crystal  symmetry  theory  result
Li2SrNb2Se7  I4/mmm  GGA-PBEsol  crystal density 5.183 g cm⁻³; mean NN distance 2.602 Å; unit cell dimension a 5.115 Å; lattice constant c 20.57 Å; mean first-shell distance at the Se site 2.553 Å
ordered In$_{0.75}$Al$_{0.25}$N  C2/m  GGA-PBE  crystal density 7.437 g cm⁻³; mean NN distance 2.204 Å; unit cell dimension a 10.72 Å; lattice parameter b 3.220 Å; lattice constant c 5.615 Å; lattice angle β of the conventional cell 100.1 °
BiCu2PS2  I4/mmm  GGA-PBEsol  crystal density 5.904 g cm⁻³; mean NN distance 2.441 Å; unit cell dimension a 3.872 Å; lattice constant c 16.18 Å; average nearest-neighbor distance at the 6-coordinate Bi site 2.764 Å
Cd$_{2}$PI  R$\bar{3}$m  GGA-PBE  crystal density 6.038 g cm⁻³; mean NN distance 2.858 Å; unit cell dimension a 4.139 Å; lattice constant c 21.28 Å; average nearest-neighbor distance at the 6-coordinate P site 2.716 Å